{"formula": "silver chloride(110) surface", "sg": "P4₂/mnm, tetragonal", "case": "t_film = 17.5 Å", "xc": "HSE06 hybrid DFT", "remark": "doubtful: the cells may differ in a second way, such as a distortion that only some of them made, so their differences needn't come from the stated change", "calculated Eg (direct) [eV]": 2.850, "experiment": "bulk AgCl (phase not stated): smallest direct gap = 5.46 eV (4.2 K, exciton peak plus binding energy, optical absorption)"}
{"formula": "LiBa₂CuP₂(112̄0) surface", "sg": "P6̄m2, hexagonal", "case": "t_film = 8.6 Å", "xc": "DFT-LDA", "calculated Eg (direct) [eV]": 0.736}
{"formula": "La₄AuBr₅(010) surface", "sg": "C2/m, monoclinic", "case": "t_film = 4.1 Å", "xc": "HSE06 hybrid DFT", "remark": "doubtful: the gap is so narrow that the bands may be crossed or inverted", "calculated Eg (direct) [eV]": 0.225}
{"formula": "ordered MgSe₀.₈Te₀.₂(100) surface", "sg": "I4̄m2, tetragonal", "case": "t_film = 4.3 Å", "xc": "HSE06 hybrid DFT", "calculated Eg (direct) [eV]": 3.259}
{"formula": "BaAl2S4", "sg": "I422", "case": "(100) surface, 7.7 Å film", "xc": "HSE06 hybrid DFT", "calculated Eg (direct) [eV]": 4.484, "experiment": "bulk BaAl2S4 (cubic, Pa-3): band gap = 4.1 eV"}
{"formula": "CsGaCl₃(010) surface", "sg": "P1̄, triclinic", "case": "t_film = 6.6 Å", "xc": "HISS+SOC", "calculated Eg (direct) [eV]": 5.605}
{"formula": "CsBH4", "sg": "F-43m", "xc": "HISS", "calculated Eg (direct) [eV]": 7.492}
{"formula": "copper gallium telluride", "case": "(110) film, thickness ≈ 8 Å", "xc": "DFT (PBEsol)", "calculated Eg (direct) [eV]": 1.096}
{"formula": "BeH2", "sg": "I-42d", "xc": "r2SCAN meta-GGA", "calculated Eg (direct) [eV]": 6.349}
{"formula": "BiSb₂GaTe₆", "sg": "P1, triclinic", "case": "sheet, layer number N = 1", "xc": "v2-sregTM", "calculated Eg (direct) [eV]": 1.094}
{"formula": "MgHg₂Te₃(010) surface", "sg": "Imm2, orthorhombic", "case": "t_film = 20.6 Å", "xc": "HSE06 hybrid DFT", "calculated Eg (direct) [eV]": 1.331}
{"formula": "Cs₂SnHg₂Te₄", "sg": "C2/m, monoclinic", "xc": "HSE06 hybrid DFT", "calculated Eg (direct) [eV]": 1.310}
{"formula": "MgY₂F₈(001) surface", "sg": "C2/m, monoclinic", "case": "t_film = 4.3 Å", "xc": "DFT-LDA", "calculated Eg (direct) [eV]": 7.186}
{"formula": "AuAsTe₄(010) surface", "sg": "C2/m, monoclinic", "case": "t_film = 6.3 Å", "xc": "r2SCAN meta-GGA", "remark": "doubtful: the gap is so narrow that the bands may be crossed or inverted", "calculated Eg (direct) [eV]": 0.065}
{"formula": "ordered Cs₀.₂Rb₀.₈Br", "sg": "Immm, orthorhombic", "xc": "HSE06 hybrid DFT", "calculated Eg (direct) [eV]": 5.367}
{"formula": "RaAg₂SnS₄", "sg": "I222, orthorhombic", "xc": "HSE12s", "calculated Eg (direct) [eV]": 2.340, "hole eff. mass (directional harmonic avg.) [m₀]": 0.488}